compound, symmetry, system, method, remark, result
MgLiBN₂, "I4̄m2, No. 119", -, HSE06 hybrid DFT, -, atomic volume 13 Å³ per atom
Pt₂FeTi, "I4/mmm, No. 139", "(100) facet, 7.7 Å film", r2SCAN meta-GGA, doubtful, average DOS within approximately ±0.2 eV of the Fermi level 0.703 states/eV per atom; spin polarisation of the electronic states near the Fermi level -53.92 %; largest single-site spin moment (m_max) 3.361 Bohr magnetons
Al₅Fe₃, "P4/mmm, No. 123", "(110) facet, 4.1 Å film", HSE06 hybrid DFT, -, total magnetic moment per atom 0.9 μB/atom
CoCu2Al2, I4mm, "(110) surface, 8.4 Å film", r²SCAN+rVV10, -, calculated E_gap 0.0 eV